First-principles data

Q: What does LDA give for the (110) surface of Heusler MnCo2Si (3.9 Å film)?
A: The net spin moment is 1.07 Bohr magnetons per atom.

Q: What does r²SCAN give for LaErO3 [P3m1]?
A: The net spin moment is 0.60 Bohr magnetons per atom.

Task: estimate the GGA-PBE result for NiO (nickel monoxide) [Fm-3m, no. 225].
Answer: net spin moment 0.89 Bohr magnetons per atom

Q: What does GGA-PBE give for a (10-10) slab of Ta2C (ditantalum carbide) (about 8 Å thick, with V for the outermost Ta)?
A: The net spin moment is 0.32 Bohr magnetons per atom.

Q: What does GGA-PBE give for Fe2Co2PtNi [P4/mmm, no. 123]?
A: The net spin moment is 1.72 Bohr magnetons per atom.

Task: estimate the r²SCAN result for YFeNi3Pt [P-6m2].
Answer: net spin moment 0.73 Bohr magnetons per atom

Task: estimate the GGA-PBE result for the (101) surface of LaMn2Si2 [I4/mmm, no. 139] (3.8 Å film).
Answer: net spin moment 1.22 Bohr magnetons per atom

Q: What does GGA-PBEsol give for the (110) surface of L10 NiFe (5.3 Å film)?
A: The net spin moment is 1.73 Bohr magnetons per atom.

Q: What does revPBE give for CsMn2P2 [I4/mmm, no. 139]?
A: The net spin moment is 0.74 Bohr magnetons per atom.

Task: estimate the RPBE result for wurtzite-stannite Cu2MnGeS4.
Answer: net spin moment 0.62 Bohr magnetons per atom

Task: estimate the GGA-PBEsol result for the (100) surface of Cu2Sb-type MnAlGe [P4/nmm] (3.8 Å film).
Answer: net spin moment 1.00 Bohr magnetons per atom

Q: What does r²SCAN give for alpha-dicobalt silicide?
A: The net spin moment is 0.49 Bohr magnetons per atom.

Q: What does WC give for a (100) film of NiCu (about 8 Å thick ({111} on the underlying cubic axes), with Pd for the outermost Cu) (remark: doubtful)?
A: The net spin moment is 0.30 Bohr magnetons per atom.

Task: estimate the LDA result for CoCl2 (cobalt dichloride) [P-3m1, no. 164].
Answer: net spin moment 1.00 Bohr magnetons per atom

Task: estimate the LDA result for a (001) slab of CrP (chromium(III) phosphide) (about 9 Å thick, with Sb for the outermost P).
Answer: net spin moment 0.38 Bohr magnetons per atom

In the lab, CoPd (phase not stated) shows a saturation moment per atom of 1.16 μB.
Q: What does GGA-PBE give for CoPd [C2/m, no. 12]?
A: The net spin moment is 1.10 Bohr magnetons per atom.

Task: estimate the GGA-PBEsol result for MoFe3 [P63/mmc].
Answer: net spin moment 0.27 Bohr magnetons per atom

Q: What does GGA-PBEsol give for MnBiRu2O6 [R3, no. 146]?
A: The net spin moment is 0.20 Bohr magnetons per atom.

Task: estimate the HSE result for MnZnBr4 [P2/m].
Answer: net spin moment 0.83 Bohr magnetons per atom

Task: estimate the GGA-PBEsol result for Ni9Al2Ge [P-3m1, no. 164].
Answer: net spin moment 0.12 Bohr magnetons per atom

Q: What does r²SCAN give for a (001) film of Sr2VO4 (about 13 Å thick, with Ca for the outermost Sr)?
A: The net spin moment is 0.14 Bohr magnetons per atom.

Q: What does GGA-PBEsol give for the (110) surface of CoFe3 [P4/mmm, no. 123] (5.9 Å film)?
A: The net spin moment is 2.37 Bohr magnetons per atom.

Task: estimate the GGA-PBE result for the (110) surface of Fe2PtPd [Pmmm, no. 47] (8.7 Å film).
Answer: net spin moment 1.67 Bohr magnetons per atom

Q: What does GGA-PBEsol give for the (100) surface of Ni2Ag3 [C2/m, no. 12] (7.6 Å film)?
A: The net spin moment is 0.06 Bohr magnetons per atom.

Q: What does r2SCAN+rVV10 give for the (110) surface of WCoCuAl [P4mm] (5.9 Å film)?
A: The net spin moment is 0.33 Bohr magnetons per atom.

Task: estimate the r2SCAN+rVV10 result for the (11-20) surface of La2ScFeO6 [P-6m2, no. 187] (7.6 Å film) (remark: not the ground state).
Answer: net spin moment 0.40 Bohr magnetons per atom

Q: What does GGA-PBE give for the (001) surface of rutile-type vanadium difluoride (8.2 Å film)?
A: The net spin moment is 1.00 Bohr magnetons per atom.

Task: estimate the r²SCAN result for TiVO4 [Pmn21].
Answer: net spin moment 0.17 Bohr magnetons per atom

Task: estimate the LDA result for the (100) surface of rutile vanadium(IV) oxide (11.3 Å film).
Answer: net spin moment 0.31 Bohr magnetons per atom

Task: estimate the GGA-PBE result for a (110) slab of CoAl (cobalt monoaluminide) (about 10 Å thick, with Pt for the outermost Al).
Answer: net spin moment 0.48 Bohr magnetons per atom

Q: What does PBE+U give for NaCl-type holmium monobismuthide?
A: The net spin moment is 1.89 Bohr magnetons per atom.

Task: estimate the HSE result for Cr5Te3S5 [Cm, no. 8].
Answer: net spin moment 1.10 Bohr magnetons per atom